First-principles data

cubic Co-Pt compound CoPt3 (Pm-3m, no. 221) by r2SCAN meta-GGA → formation energy per atom -0.13 eV/atom
Zn2InO4 (P-1) by r²SCAN+rVV10 → site magnetic moment (max.) 0.56 μB, net magnetization 0.00 T, energy change from FM to the most stable non-FM ordering -5 meV per magnetic atom
(11-22) hexagonal Ti-Mn-Al compound Ti2Mn3Al surface (P63/mmc, no. 194) by r2SCAN meta-GGA → surface formation energy 2.02 J/m^2
cubic potassium gallium telluride (KGaTe2) (I213, no. 199) by HSE06 hybrid DFT → formation energy per atom -0.63 eV/atom
BaCaSn4 (P-3m1), start: HSE06 by G₀W₀@HSE06 with spin-orbit coupling → G0W0 class margin 0.68 eV, E_inv (G0W0, negative for inverted bands) -0.68 eV, lasting inversion energy E_inv at the G_0W_0 level -0.68 eV
tetragonal Mn-Co-Al compound MnCoAl2 (P4/mmm, no. 123) by r2SCAN meta-GGA → V/N 12.4 Å^3/atom
MgV4O5 (I4/m) by HSE06 hybrid DFT → formation energy per atom -2.54 eV/atom
(10-11) hexagonal Sc-V-Fe compound Sc2VFe3 surface (P63/mmc, no. 194) by r2SCAN meta-GGA → surface formation energy 2.10 J/m^2
triclinic gallium ruthenium oxide (Ga2RuO7) (P1, no. 1) by r²SCAN+rVV10 → formation energy per atom -1.41 eV/atom
tetragonal Th4Mn2Ni8Be3Si3As4N4 (I4/mmm, no. 139) by r2SCAN meta-GGA → shear modulus of elasticity 52 GPa, Young's modulus of elasticity 135 GPa
V2Au3P3 (P21/m) by r²SCAN+rVV10 → formation energy per atom -0.40 eV/atom
orthorhombic vanadium nickel germanide (VNiGe) (Pnma, no. 62), (111) surface, non-spin-polarized by DFT (PBEsol) → work function φ 4.80 eV